1. substitutional hydrogen on an oxygen site, H_O, in amorphous indium gallium tin oxide (In:Ga:Sn = 4:1:1), total charge -1, r(Ga–H) = 1.64 Å, r(H···O) = 2.53 Å to the nearest O: DFT (r2SCAN) (remark: a learned potential made the glass; this method's wavenumbers just missed their lab check) highest-frequency H vibrational mode (harmonic) 1562 cm-1, Bader charge on H -0.50 e
2. interstitial H in non-crystalline In₂O₃, two H–In bonds (1.84 Å, 2.00 Å), first O neighbour of H at 2.50 Å, defect in the -1 charge state: DFT (r2SCAN) (remark: a learned potential made the glass; this method's wavenumbers just missed their lab check) highest-frequency H vibrational mode (harmonic) 1533 cm-1, Bader charge on H -0.44 e
3. interstitial H in amorphous In-Sn-Zn oxide (In:Sn:Zn = 4:1:1), charge -1, with H bonded to In at 1.75 Å, In at 1.91 Å, and 2.59 Å from the nearest O: DFT (r2SCAN) (remark: a learned potential made the glass; this method's wavenumbers just missed their lab check) highest-frequency H vibrational mode (harmonic) 1805 cm-1, Bader charge on H -0.38 e
4. hydrogen interstitial defect in a-In-Ti-O, In/Ti = 5/1, two H–In bonds (1.84 Å, 1.88 Å), first O neighbour of H at 2.60 Å, defect in the -1 charge state: DFT (r2SCAN) (remark: a learned potential made the glass; this method's wavenumbers just missed their lab check) highest-frequency H vibrational mode (harmonic) 1780 cm-1, Bader charge on H -0.45 e